formula	space group	theory	result
ordered Mg0.2Hg0.8Te	I-4m2	r2SCAN+rVV10	mean Bader charge (Mg) 1.60 e; mean Bader charge (Hg) 0.17 e; mean Bader charge (Te) -0.46 e
URhGa	P-62m	r²SCAN	mean Bader charge (U) 1.37 e; mean Bader charge (Rh) -1.30 e; mean Bader charge (Ga) -0.07 e